Calculated properties

compound	symmetry	case	theory	Ru isomer shift relative to Ru metal [mm/s]	Ru Mössbauer quadrupole coupling constant e²qQ [mm/s]	EFG tensor eigenvalue V<sub>zz</sub> for Ru [×10²¹ V/m²]	electric field gradient asymmetry η at the ruthenium nucleus
CuRuCa	Imma	99Ru Mössbauer spectrum	r2SCAN	0.10	1.25	16.1	0.07
La4Ru2Ag5	P2/m	99Ru Mössbauer spectrum	r2SCAN	0.12	-0.52	-6.75	0.13
InRuSc	I4mm	99Ru Mössbauer spectrum	r2SCAN	-0.48	-0.73	-9.48	0.00
Sn<sub>3</sub>Ru<sub>4</sub>Zr	I4/mmm	99Ru Mössbauer spectrum	r2SCAN	-0.67	0.07	0.91	0.46
Pt<sub>14</sub>RuFe	Amm2	99Ru Mössbauer spectrum	r2SCAN	-0.37	-0.35	-4.47	0.46
Y2Ni3RuGe4	P-4m2	99Ru Mössbauer spectrum	r2SCAN	-0.37	-0.16	-2.06	0.00
RuBrCl<sub>6</sub>	C2/c	99Ru Mössbauer spectrum	r2SCAN+rVV10	-0.22	0.80	10.3	0.28
IrRu<sub>3</sub>	P6<sub>3</sub>/mmc	99Ru Mössbauer spectrum	r2SCAN	-0.05	-0.04	-0.52	0.69
IrRu<sub>2</sub>ScC	P4/mmm	99Ru Mössbauer spectrum	r2SCAN	-0.37	0.26	3.42	0.03
Ru<sub>3</sub>GdB<sub>2</sub>	P6/mmm	99Ru Mössbauer spectrum	r2SCAN	-0.17	0.49	6.38	0.97
Li2CaRuF8	Cmmm	99Ru Mössbauer spectrum	r2SCAN	-0.34	1.06	13.7	0.15
Ir<sub>3</sub>RuLa<sub>2</sub>P<sub>4</sub>	P-4m2	99Ru Mössbauer spectrum	r2SCAN	-0.56	-0.44	-5.68	0.00
RuLi<sub>2</sub>K<sub>3</sub>F<sub>9</sub>	P-3m1	99Ru Mössbauer spectrum	r2SCAN	-0.32	-1.96	-25.3	0.00
Ga<sub>5</sub>Ru<sub>2</sub>Sr	Immm	99Ru Mössbauer spectrum	r2SCAN	-0.30	-0.40	-5.16	0.83
RuNi<sub>6</sub>V<sub>2</sub>	C2/m	99Ru Mössbauer spectrum	r2SCAN	0.13	-0.81	-10.4	0.05
Ga<sub>2</sub>PtRu	P4/mmm	99Ru Mössbauer spectrum	r2SCAN	-0.73	0.25	3.28	0.00